Simulation summary

Task: estimate the optB88-vdW//PBE0-D3(BJ) result for the gas-phase reaction Co(tmeda)Cl2 → Co(CH3N(CH2)CH2CH2N(CH3)CH3)Cl + HCl (tmeda: tetramethylethylenediamine) (remark: not checked against measurements; a ground state's spin is unsure).
Answer: molar reaction enthalpy at 298 K 235.0 kJ/mol

Q: What does r²SCAN give for an O atom (bonded to 1 In and 2 Ga; 2.78 Å from the defect) at an O vacancy holding one H (charge -1; as H on metal; the missing O was bonded to 3 In and 1 Zn; nearest metals Zn at 1.7 Å, In at 2.0 Å, In at 2.3 Å, In at 2.3 Å and Zn at 3.0 Å) in InGaZnO4 in the amorphous state (remark: such values missed their lab check; a learned potential made the glass; it may ionize in a larger cell; metals trap two of the electrons, and in HSE06 such forms are almost never as stable as charge +1)?
A: The ¹⁷O QCC (C_Q) is 4.11 MHz and the quadrupolar asymmetry parameter ηQ is 0.53.

Q: What does r2SCAN on r2SCAN+rVV10 geometries give for a surface Si atom (bonded to 3 Si, and to C of the adsorbate; 0.5 Å below the adsorbate-free surface's top heavy atom) beside intact adsorbed W(CO)6 on bare Si(100) slab with p(2×2) dimer buckling (surface concentration Γ = 0.85 nm⁻²) (remark: at best metastable, as a reacted form is lower)?
A: The ground-state QTAIM charge of Si is 0.46 e and the atoms-in-molecules (AIM) charge on Si with the core vacancy present and its charge counted is -0.86 e.

Task: estimate the r2SCAN+rVV10 result for vacant O site near the boundary between non-crystalline HfO2 and non-crystalline SiO2 (0.8 Å into the amorphous SiO2 from interface 1, total charge 0, reaction: the O vacancy + H2 → 2 H on its cations) (remark: one path at one site in one model; the bonds that change differ from those named; may include a change elsewhere in the stack; not checked against measurements).
Answer: energy of the initial state with respect to the neutral site plus free H2 -0.10 eV, ΔETS vs. neutral site + H2(g) 2.62 eV and final-state energy relative to the isolated neutral site and gas-phase H2 0.71 eV

Q: What does r2SCAN-D4/SMD//B3LYP-D4 give for the aqueous cleavage of the Si-C bond of Si(OH)F2-CH2SiH3 (a cluster model of SiC or SiCO) by F⁻ (3 further explicit waters, etchant at 1 mol/L, associative path) (remark: this method missed its lab check)?
A: The Gibbs free energy of the reactant complex relative to the separated reactants at 25 °C is 5.8 kJ/mol, the relative Gibbs energy of TS1 (Si-F formation, 25 °C, separated reactants taken as zero) is 20.0 kJ/mol, the G(adduct intermediate) − G(separated reactants) at 25 °C is 1.3 kJ/mol, the Gibbs energy of the second transition state relative to the separated reactants (Si-O forms, Si-C breaks and H transfer, 25 °C) is 121.2 kJ/mol and the ΔG of the product complex vs. separated reactants (25 °C) is -92.0 kJ/mol.

Q: What does rev-vdW-DF2 give for H loss from cyclo[CH2CH2CH2CH2CH2CH2CHCH]* to the surface, giving cyclo[CH2CH2CH2CHCH2CH2CHCH]* + H*, on Ru(0001)?
A: The C-H separation at the saddle point for the dissociating bond is 1.66 Å, the transition-state imaginary-mode wavenumber with immobile slab atoms, sign dropped is 652 cm⁻¹, the total net Bader charge of the adsorbed species in the TS geometry is -0.47 e and the ZPE difference between transition state and initial state is -0.23 eV.

Q: What does scalar-relativistic ωB97M-V give for a pair of neutral Ca and Ir atoms in vacuum (lowest-energy state found, zero impact parameter, as a function of c.m. collision energy) (remark: not checked against measurements)?
A: The distance of closest approach at 300 eV is 0.847 Å, the distance of closest approach at 1000 eV is 0.623 Å and the distance of closest approach at 3000 eV is 0.4421 Å.

Task: estimate the harmonic transition-state theory on r2SCAN+rVV10//rev-vdW-DF2 result for the reaction Mo((CH3)3CN)2(N(CH3)2)2* → Mo((CH3)3CN)(N(CH3)2)2* + (CH3)3CN* on Si-terminated tetragonal MoSi2(112) (remark: the same calculation in rev-vdW-DF2 missed its lab check on barriers; only an estimate, as no saddle converged).
Answer: log10 of the forward rate constant in s⁻¹ at 200 °C -7.5, log10 of the forward rate constant in s⁻¹ at 300 °C -4.0, log10 of the forward rate constant in s⁻¹ at 400 °C -1.6, log10 of the backward rate constant in site⁻¹ s⁻¹ at 300 °C and unit coverages -20.6 and log10 γ at 300 °C, γ = reaction probability per gas-surface collision 0.0

Q: What does r2SCAN+rVV10 give for the reaction OH* + EtSH → SEt* + H2O (EtSH = ethanethiol) on OH-terminated amorphous Al2O3 (7.2 OH nm⁻²) (lateral cell area: 1.11 nm²) (remark: this method missed its lab check on barriers; an unconfirmed saddle; one patch of a glass that a learned potential made; other bonds change too; the slab has a lower form)?
A: The activation barrier from the adsorbed state is 0.67 eV and the saddle-point energy relative to the isolated reactants is -0.18 eV.

Task: estimate the r2SCAN-D4//ωB97X-D3(BJ) result for the gas-phase dissociative ionization e⁻ + SiH3(OMe) → SiH3 + OCH3⁺ (rearranged) + 2 e⁻ (remark: not checked against measurements).
Answer: 0 K thermochemical threshold energy 11.78 eV

Q: What does BEEF-vdW on rescaled rev-vdW-DF2 geometries give for Cl in place of one Ni atom 5.2 Å below the ferromagnetic Ni(100) surface (remark: the same calculation in rev-vdW-DF2 missed its lab check on pure metals)?
A: The substitution energy with Cl referenced to HCl(g) − ½ H2(g) and Ni to ferromagnetic bulk Ni is 3.04 eV.

Q: What does r2SCAN+rVV10//rev-vdW-DF2 give for an adlayer of AlCl on Al-terminated Al3Ti(110) (1.4 nm² cell) (remark: not checked against measurements; the surface itself rearranges)?
A: The coverage-averaged adsorption energy at 8.6/nm², per adsorbate, negative when stable is -2.31 eV and the coverage-averaged adsorption energy at 11.4/nm², per adsorbate, negative when stable is -2.07 eV.

Task: estimate the r²SCAN result for the Ba_Hf–C_O complex in m-hafnium oxide (charge +2, at a 3-fold site of O, C1 symmetry, local vibrational mode: the 3rd highest of 3) (remark: the structure may be metastable in r2SCAN; may lie within the host's longitudinal optical band).
Answer: fraction of the mode's kinetic energy on one O atom 1.29 Å from the defect C atom 0.42, fraction of the mode's kinetic energy on one O atom 1.33 Å from the defect C atom 0.40 and kinetic energy distribution (KED) fraction for the C atom in the defect 0.12

Q: What does LDA give for Be-doped wurtzite Zn0.67Mg0.33O with Be on 8.33% of cation sites (no applied stress, one quasirandom Zn28Mg16Be4O48 supercell, single-domain homogeneous reversal by way of the h-BN-type structure) (remark: the same calculation in r2SCAN+rVV10 missed its lab check; real films switch at far lower fields)?
A: The theoretical intrinsic coercivity from the steepest slope of the polarization-reversal path, forward is 14.6 MV/cm and the intrinsic coercive field from the maximum slope of the switching path, backward is 15.0 MV/cm.

Q: What does r²SCAN give for a Ga atom (bonded to 4 O; 2.83 Å from the defect) at interstitial H (charge -1; as a hydroxyl; nearest metals Ga at 2.5 Å, Ga at 2.6 Å, Zn at 2.6 Å, In at 2.8 Å and Ga at 2.8 Å) in amorphous In-Ga-Zn-O (In:Ga:Zn = 1:2:1) (remark: such values missed their lab check; a learned potential made the glass; it may ionize in a larger cell; metals trap two of the electrons, and in HSE06 such forms are almost never as stable as charge +1)?
A: The ⁷¹Ga NMR quadrupolar coupling parameter C_Q is 22.3 MHz and the quadrupolar asymmetry parameter ηQ is 0.36.

Q: What does ωB97M-V//PBE0-D3(BJ) give for the gas-phase reaction Zn(OMe)2 → ZnH(OMe) + HCHO (remark: not checked against measurements)?
A: The ΔH‡ (298 K), one step is 155.1 kJ/mol, the one-step activation free energy at 298 K and 1 bar is 158 kJ/mol, the one-step activation free energy at 500 K and 1 bar is 159 kJ/mol and the one-step activation free energy at 700 K and 1 bar is 161 kJ/mol.

Q: What does PBEsol + Boltzmann transport with a constant mean free path give for LuNi4B (lutetium nickel boride) (space group P6/mmm) (at the r2SCAN equilibrium geometry) (remark: not checked against measurements)?
A: The Δρ⊥/ρ0 (orbital, averaged over three axes, Bλ = 100 T·nm) is 3.0 %, the Δρ⊥/ρ0 (orbital, averaged over three axes, Bλ = 1000 T·nm) is 60 %, the ordinary (orbital) longitudinal magnetoresistance averaged over three axes at a field–mean-free-path product of 100 T nm is 1.7 % and the ordinary (orbital) longitudinal magnetoresistance averaged over three axes at a field–mean-free-path product of 1000 T nm is 29 %.

Task: estimate the transition-state theory on rev-vdW-DF2//r2SCAN+rVV10 result for HfCl4 adsorbed on a full inhibitor layer of acetylacetone (enol) (bound by Hacac + OH* → C5H7O2* + H2O; 2.0 per nm²) on amorphous TiO2 with 4.1 OH per nm² (1.46 nm² cell, gas at 10 Pa) (remark: not checked against measurements; one patch of a glass that a learned potential made; with estimated vibrations).
Answer: log10 of the equilibrium fractional coverage by the intact molecule at 250 °C, ignoring reactions -0.1

Task: estimate the transition-state theory on rev-vdW-DF2//r2SCAN+rVV10 (no better than guessing on published processes) result for the initial uptake of tricarbonyl(trimethylenemethane)ruthenium after the inhibitor butylphosphonic acid (100 Pa; a layer with a one-molecule gap in each cell wherever it stays) on TiN(111) having a complete layer of O at the next N positions with H on one O in three, as against amorphous SiO2 with 4.1 OH/nm² (P_prec = 10 Pa) (remark: this method missed its lab check on sticking probabilities; first steps on ideal surfaces, not a film's selectivity; one patch of a glass that a learned potential made; the limits are for a further step that takes 1 s or no time; the reference surface relaxed to a lower form; the slab has a lower form; this approach missed its lab check on selectivity; uptake on SiO2 may be too high; uptake on oxidised TiN is rough).
Answer: lower bound of log10 of the oxidized-TiN-to-SiO2 uptake-rate ratio at 350 °C 0.3 and upper limit of log10 of the uptake rate on oxidised TiN over that on SiO2 at 350 °C 2.5

Task: estimate the PBEsol on r2SCAN+rVV10 geometries result for anatase TiO2 with 2 La for Ti and 1 O vacancy in 24 formula units (lowest arrangement found, stress-free, space group Pmm2, the ideal anatase cell's axes a ≤ b) (remark: this method missed its lab check; the anatase cell is partly reconstructed; its symmetry isn't settled).
Answer: a-axis high-frequency permittivity ε∞ 6.51, relative permittivity at optical frequencies for E ∥ b 6.35 and clamped-ion dielectric constant in the c direction 6.02

Task: estimate the ωB97M-V//PBE0-D3(BJ) result for the gas-phase reaction ZrCl3(OMe) → ZrHCl3 + HCHO (remark: not checked against measurements; the saddle lies below the separated products).
Answer: ΔH‡ (298 K), one step 247.8 kJ/mol, one-step activation free energy at 298 K and 1 bar 246 kJ/mol, one-step activation free energy at 500 K and 1 bar 244 kJ/mol and one-step activation free energy at 700 K and 1 bar 241 kJ/mol

Task: estimate the PBEsol result for Y,Ce-codoped t-ZrO2 (P42/nmc) with 6.25% Y and 3.12% Ce on the cation sublattice and 1.56% of O sites vacant for charge compensation (stress-free, Zr29Y2CeO63 SQS supercell, one configuration) (remark: not checked against measurements).
Answer: calculated band gap (counting any defect levels) 2.30 eV

Task: estimate the r²SCAN result for vacancy-mediated Ru diffusion in titanium carbide (TiC) (space group Fm-3m) (on the Ti sublattice, in a pair with one Ti vacancy) (remark: not checked against measurements).
Answer: solute–vacancy binding energy (positive = attractive) 0.66 eV

Task: estimate the PBEsol result for Ti-doped monoclinic Hf0.5Zr0.5O2 (P21/c) with 12.5% of cation sites substituted (0% biaxial strain relative to the polar phase's (001) plane, lowest-energy orientation for this phase, one Hf14Zr14Ti4O64 SQS cell) (remark: not checked against measurements).
Answer: pseudocubic lattice parameter, shortest axis 4.992 Å, intermediate axis length of the pseudocubic unit cell 5.225 Å and longest pseudocubic lattice parameter 5.235 Å

Task: estimate the PBE0-D3(BJ)/SMD//B3LYP-D4 with no outer waters result for the aqueous conversion of [Si(C3H2O4)(OH)4]²⁻ (trigonal bipyramidal, singlet, ligand bound by 1 carboxyl O) to [SiO(C3H2O4)(OH)2]²⁻ (tetrahedral, singlet, ligand bound by 1 carboxyl O) (balanced by liquid water; ligand, in any protonation state: malonate) (remark: not checked against measurements).
Answer: standard Gibbs energy change (ΔG°, 25 °C) 22.7 kJ/mol

Q: What does r2SCAN+rVV10 give for an unsupported 10-cation-layer Hf0.5Zr0.5O2 (-111) slab cleaved from the monoclinic P21/c phase (Hf and Zr alternating from plane to plane, clean and uncapped) (remark: not checked against measurements)?
A: The effective CN in cation plane 1, counted from the surface of higher vacuum energy is 5.8, the effective CN in cation plane 2, counted from the surface of higher vacuum energy is 6.8, the effective CN in cation plane 3, counted from the surface of higher vacuum energy is 6.7, the effective CN in cation plane 4, counted from the surface of higher vacuum energy is 6.7, the effective CN in cation plane 5, counted from the surface of higher vacuum energy is 6.7 and the effective CN in cation plane 6, counted from the surface of higher vacuum energy is 6.7.

Task: estimate the optB88-vdW//rev-vdW-DF2 result for MoHI3(ads) → MoI3(ads) + H(ads) on the Mo(110) surface (remark: the same calculation in rev-vdW-DF2 missed its lab check).
Answer: activation energy from the adsorbed reactant 0.34 eV

Q: What does r2SCAN-D4/SMD//B3LYP-D4 with no outer waters give for the aqueous conversion of [Bi(C5H7O2)(H2O)6]²⁺ (square antiprismatic, singlet, ligand bound by 2 carbonyl O) to [Bi(C5H7O2)(H2O)3]²⁺ (square pyramidal, singlet, ligand bound by 2 carbonyl O) (balanced by liquid water; ligand, in any protonation state: acetylacetonate) (remark: not checked against measurements)?
A: The standard Gibbs energy change (ΔG°, 25 °C) is 6.8 kJ/mol.

Q: What does rev-vdW-DF2 give for CO* dissociation to C* and O* on CoSi2(111) terminated by Si (remark: this method missed its lab check; the surface itself rearranges; a much lower path may exist)?
A: The activation energy from the adsorbed reactant is 2.15 eV and the ETS relative to the gas-phase reactant is 0.62 eV.

Task: estimate the B2GP-PLYP-D3(BJ)//ωB97X-D3(BJ) result for the gas-phase dissociation HfOCl2 → HfOCl + Cl (remark: not checked against measurements).
Answer: bond dissociation energy at 0 K 4.93 eV

Q: What does optB86b-vdW on r2SCAN geometries give for Mo_i diffusion in nickel monosilicide (NiSi) (space group Pnma) (c > a > b) (remark: not checked against measurements)?
A: The diffusion barrier along [010] is 3.02 eV, the activation energy for migration within the (001) plane is 3.04 eV, the upper limit on the migration energy for diffusion in all three dimensions is 3.33 eV, the E_sol of Mo at the highest saddle point (μ_Mo = E_bulk) is 5.02 eV, the energy of the true interstitial relative to the lowest-energy configuration, in which it occupies a host site is 2.32 eV and the activation energy for migration as a true interstitial, with no stop on a host atom's site is 0.93 eV.

Q: What does HSE06 ΔSCF on r2SCAN geometries give for an In atom (neighbours O at 2.11, 2.14, 2.20 and 2.28 Å; H at 1.80 Å; nearest metal Zn at 3.19 Å; 1.76 Å from the defect) at an O vacancy holding one H (charge +1; as H on metal; the missing O was bonded to 1 In, 1 Ga and 1 Zn; nearest metals In at 1.8 Å, Zn at 2.5 Å, Ga at 2.6 Å, In at 3.2 Å and Zn at 3.4 Å) in amorphous In-Ga-Zn-O (In:Ga:Zn = 1:1:4) (remark: not checked against measurements; a learned potential made the glass; without the cell's charged background, about 0.2 eV higher per unit of positive charge)?
A: The In 3d core-level binding energy shift relative to the In average in the defect-free film is 0.15 eV.